Simulation summary

[transition-state theory on optB88-vdW//r²SCAN+rVV10] amorphous SiO2 with 4.1 OH/nm², reaction O-H* + SiH3(NiPr2) → O-SiH3* + HNiPr2 (SiH3(NiPr2) = (diisopropylamino)silane), 1.45 nm² cell, gas at 10 Pa (remark: r2SCAN+rVV10 missed its lab check on sticking probabilities; one patch of a glass that a learned potential made; the reference surface relaxed to a lower form; the slab has a lower form): Arrhenius Ea of the reaction from the adsorbed state at 250 °C = 0.38 eV, log10[k(250 °C)/s⁻¹] for the adsorbed precursor state reacting = 8.9, common logarithm of the rate coefficient for the reverse process (per second) at 250 °C = 8.4, log10 of the reaction probability per impingement at T = 250 °C = 0.0
[transition-state theory on rev-vdW-DF2//r²SCAN+rVV10] clean W(110) surface, reaction Mo(NMe2)4 → C8H23MoN4* + H* (by C-H scission; Mo(NMe2)4 = tetrakis(dimethylamido)molybdenum) at a full inhibitor layer of butanethiol (bound by BuSH → C4H9* + S* + ½ H2; 2.7 per nm²), 1.48 nm² cell, gas at 10 Pa (remark: not checked against measurements; with estimated vibrations): Arrhenius Ea of the reaction from the adsorbed state at 250 °C = 1.20 eV, log10[k(250 °C)/s⁻¹] for the adsorbed precursor state reacting = -2.9, common logarithm of the rate coefficient for the reverse process (per second) at 250 °C = 4.8, log10 of the reaction probability per impingement at T = 250 °C = -14.1
[transition-state theory on rev-vdW-DF2//r²SCAN+rVV10] amorphous Si3N4 surface with 4.3 NH2 nm⁻² and 4.3 NH nm⁻², reaction [C5H7O2]* + Mo(PhEt)2 → [C5H7O2]Mo(PhEt)* + PhEt (Mo(PhEt)2 = bis(ethylbenzene)molybdenum) at a full inhibitor layer of acetylacetone (enol) (bound by Hacac + NH2* → C5H7O2* + NH3; 3.4 per nm²), 1.16 nm² cell, gas at 10 Pa (remark: not checked against measurements; from a constrained structure, not a true saddle; its edge-sharing tetrahedra may be unusually reactive; one patch of a glass that a learned potential made; the products lie above the transition state; the slab has a lower form; with estimated vibrations): Arrhenius Ea of the reaction from the adsorbed state at 250 °C = 1.84 eV, log10[k(250 °C)/s⁻¹] for the adsorbed precursor state reacting = -6.2, log10 of the reaction probability per impingement at T = 250 °C = -18.6
[transition-state theory on r²SCAN+rVV10] amorphous HfO2 with 6.7 OH/nm², reaction O-H* + HfI4 → O-HfI3* + HI at a full inhibitor layer of trimethoxy(propyl)silane (bound by Si(nPr)(OMe)3 + H* → SiC5H13O2* + CH4O; 2.5 per nm²), less one molecule per cell,, 1.19 nm² cell, gas at 10 Pa (remark: not checked against measurements; from a constrained structure, not a true saddle; one patch of a glass that a learned potential made; the constraint may raise the top; the true top may be higher; with estimated vibrations): Arrhenius Ea of the reaction from the adsorbed state at 250 °C = 1.17 eV, log10 of the prefactor of the reaction from the adsorbed state in s⁻¹ at 250 °C = 13.1, log10[k(250 °C)/s⁻¹] for the adsorbed precursor state reacting = 1.9, log10 of the reaction probability per impingement at T = 250 °C = -3.7
[transition-state theory on HSE06-D3(BJ)//r²SCAN+rVV10] amorphous Al2O3 with 7.2 OH/nm², reaction O-H* + MoO2Cl2 → O-MoO2Cl* + HCl at a full inhibitor layer of phenol (bound by phenol + OH* → C6H5O* + H2O; 3.6 per nm²), less one molecule per cell,, 1.11 nm² cell, gas at 10 Pa (remark: not checked against measurements; one patch of a glass that a learned potential made; the slab has a lower form; with estimated vibrations): Arrhenius Ea of the reaction from the adsorbed state at 400 °C = 1.09 eV, log10[k(400 °C)/s⁻¹] for the adsorbed precursor state reacting = 5.0, common logarithm of the rate coefficient for the reverse process (per second) at 400 °C = 9.7, log10 of the reaction probability per impingement at T = 400 °C = -4.4
[transition-state theory on optB88-vdW//r²SCAN+rVV10] clean Ru(0001) surface, reaction Ru(EtCp)2 → C14H17Ru* + H* (by C-H scission; Ru(EtCp)2 = bis(ethylcyclopentadienyl)ruthenium) at a full inhibitor layer of C6H6 (bound by C6H6 → C6H6*; 2.5 per nm²), less one molecule per cell,, 1.57 nm² cell, gas at 10 Pa (remark: not checked against measurements; the inhibitors move aside, over an unknown barrier; with estimated vibrations): Arrhenius Ea of the reaction from the adsorbed state at 250 °C = 0.71 eV, log10[k(250 °C)/s⁻¹] for the adsorbed precursor state reacting = 6.0, common logarithm of the rate coefficient for the reverse process (per second) at 250 °C = 0.8, log10 of the reaction probability per impingement at T = 250 °C = -3.5